r²SCAN predicts that BAs (boron monoarsenide) (F-43m, cubic) (under a constant hydrostatic pressure of 8 GPa, in tension along [111], other stresses relaxed, stress and strain counted from the hydrostatic state) has a separation of the boron–arsenic neighbours most extended by the load at 0% applied tensile strain of 2.037 angstrom, a separation of the boron–arsenic neighbours most extended by the load at 1% applied tensile strain of 2.052 angstrom, a separation of the boron–arsenic neighbours most extended by the load at 2.5% applied tensile strain of 2.075 angstrom, a separation of the boron–arsenic neighbours most extended by the load at 5% applied tensile strain of 2.117 angstrom, a separation of the boron–arsenic neighbours most extended by the load at 7.5% applied tensile strain of 2.164 angstrom and a separation of the boron–arsenic neighbours most extended by the load at 10% applied tensile strain of 2.217 angstrom.